DFT results

Al3W2Mo (P2/m) | GGA-PBEsol | K_0: 180 GPa
ordered Mg0.25Cd0.5Zn0.25S (R3m, #160) | GAM | K_0: 51 GPa